Ge$_{2}$HfTiO$_{6}$ (No. 225)
functional: DFT (LDA)
energy of formation: -2.39 eV/atom

InAlAsBi (No. 6)
functional: DFT-r2SCAN
remark: without LO-TO splitting
top optical phonon: 321 cm-1

Cu$_{2}$SbBr (No. 156)
functional: PBE+D3(BJ)
volume: 23.3 Å³/atom

Sn$_{8}$C$_{7}$Ge (No. 156), +1.6% biaxial strain in the (0001) plane
functional: rev-vdW-DF2
lattice constant a: 3.692 Å
lattice constant c: 24.35 Å
density: 6.394 g/cm³
mean distance to the nearest neighbour: 2.229 Å
shortest distance from C to its first shell of neighbours: 2.197 Å
longest distance from C to its first shell of neighbours: 2.244 Å

Bi3SbTe6 (Pm), +4.5% biaxial strain in the (001) plane
functional: PBE+D3(BJ)
volume: 34.4 Å³/atom

Cd$_{3}$ZnSe$_{2}$Te$_{2}$ (No. 8), -1% uniaxial strain along [001]
functional: DFT-r2SCAN
volume: 30.1 Å³/atom

BaSrW2O8 (I-4)
functional: PET-MAD-S 1.6 (machine-learned potential)
volume: 15.7 Å³/atom

ZnS (No. 181)
functional: HSE06@PBE
calculated smallest direct gap: 2.575 eV
experimental value: ZnS (β, F-43m): band gap 3.66 eV

WSn$_{2}$S$_{3}$Se$_{3}$ (No. 156)
functional: r²SCAN+rVV10
density of states within about 0.2 eV of the Fermi level: 0.177 states/eV per atom

WZrTe$_{4}$ (No. 11)
functional: PET-OMat-S (machine-learned potential)
remark: doubtful: it includes the strain energy of another functional's geometry
energy of formation: -0.42 eV/atom

TiMo$_{3}$ (No. 166)
functional: PW91
calculated band gap: 0.00 eV

WMo (No. 65)
functional: EAM (force field)
energy relative to the P4/mmm structure: 2.87 meV/atom

B$_{4}$N$_{3}$P (No. 25)
functional: PET-MAD-S 1.6 (machine-learned potential)
shear modulus (Hill average): 262.3 GPa
Young's modulus (Hill average): 599.8 GPa
Poisson's ratio (Hill average): 0.143
Vickers hardness (empirical estimate): 39.61 GPa
longitudinal speed of sound in a polycrystal: 13.73 km/s
transverse speed of sound in a polycrystal: 8.862 km/s

SnPbGe$_{2}$ (No. 31), -3% biaxial strain in the (001) plane, other dimensions held
functional: DFT-r2SCAN
density of states within about 0.2 eV of the Fermi level: 0.057 states/eV per atom
mean in-plane stress, positive in tension: -3.819 GPa

A15 Cr$_{3}$Ge, +1% biaxial strain in the (001) plane
functional: DFT-PBEsol
density of states within about 0.2 eV of the Fermi level: 0.801 states/eV per atom

Sn$_{3}$STe$_{2}$ (No. 164), +1% uniaxial strain along [0001]
functional: DFT-PBEsol
energy relative to the unstrained cell: 0.392 meV/atom
uniaxial stress, positive in tension: 0.454 GPa